DFT results

Formula  System  Functional  Remark  Result
Ru35Zr65 (amorphous)  quenched from the melt  GGA-PBEsol  not fully relaxed; a learned potential made the glass  typical d_NN(Ru–Ru) 2.97 Å; typical distance from Ru to its nearest Zr neighbor 2.59 Å; typical d_NN(Zr–Zr) 3.03 Å
Ti3AlC(001)/a-HfO2/Ti3AlC(001) stack  Ti atom (bonded to 1 N at 2.01 Å, 1 O at 2.01 Å, 1 C at 2.08 Å and 2 Al at 2.89 to 3.11 Å; bonded to the added N; in the electrode's outer plane) at interstitial N (0.3 Å outside the electrode's outer plane) in a stack  r²SCAN ΔSCF  atoms' shifts narrowly missed their lab check; one small model of the interface; the stack's own moments are left out  Ti 2p3/2 CEBE (zero at E_F, scale calibrated to one measured line) 454.83 eV; Ti 2p core-level shift (CLS) referenced to the mean binding energy within the electrode in the absence of the defect 0.61 eV
α-cristobalite SiO2(101) with 4.9 NH2 per nm²  etch step (*O)SiF3 + HF(g) → *OH + SiF4(g) (HF breaking the last Si-O back bond; once the site has reacted with 2 HF), 1.63 nm² cell  RPBE//r²SCAN+rVV10  r2SCAN+rVV10 missed its lab check on barriers; the surface is metastable, as it has a lower form  barrier height ΔE‡ above the adsorbed pre-reaction complex 1.41 eV; barrier height relative to the separated reactants 0.96 eV; energy barrier for the back reaction from the adsorbed product complex 1.02 eV
reaction Ni(dmap)2* → Ni(CH3N(CH3)CH2C(CH3)O)(dmap)* + H* on Al-terminated NiAl(100)  dmap: 1-dimethylamino-2-propoxide  harmonic transition-state theory on RPBE//rev-vdW-DF2  the barrier may be too low, as DFT didn't follow the whole path  common logarithm of the reaction probability per molecule striking the surface from the gas at 300 °C 0.0